compound & symmetry & system & lab value & method & remark & result \\
\hline
Sb2AsS2 & No. 12 & under biaxial strain of +1.5% in the (001) plane & - & HSE06+D3 & - & computed E_gap 0.56 eV \\
Ag6GeSO8 & No. 141 & under biaxial strain of -0.5% in the (001) plane & - & GGA-PBEsol & - & E_strain 0.252 meV/atom; average in-plane stress (tensile positive) -0.442 GPa \\
Gd2S3-type Y2O3 & Pnma & +1.6% biaxial strain in the (001) plane, other dimensions held & unstrained Y2O3 (Ia-3): band gap 5.6 eV (approximate) & HSE & - & computed lowest direct bandgap 4.343 eV \\
TaAg5 & No. 123 & - & - & EAM (force field) & - & stiffness matrix element C11 215.9 GPa; stiffness matrix element C12 49.45 GPa; stiffness matrix element C13 88.13 GPa; stiffness matrix element C33 125.8 GPa; stiffness matrix element C44 41.29 GPa \\
Ti2WS4Se2 & Cm & - & - & r²SCAN+D3(BJ) & - & heat of formation -1.16 eV atom⁻¹ \\
Fe3Ir3Co8 & Cmmm & -1.5% uniaxial strain along [010] & - & MACE-MPA-0 (machine-learned potential) & - & E_strain 1.300 meV/atom; stress along the uniaxial loading direction (positive for tension) -2.263 GPa \\
VNbO5 & No. 129 & uniaxially strained by +1.5% along [100] & - & r²SCAN+rVV10 & doubtful & electron band mass 1.53 m_0 \\
PbAl2SnO6 & No. 123 & - & - & SevenNet-l3i5 (machine-learned potential) & - & cell volume per atom 10.8 Å3/atom \\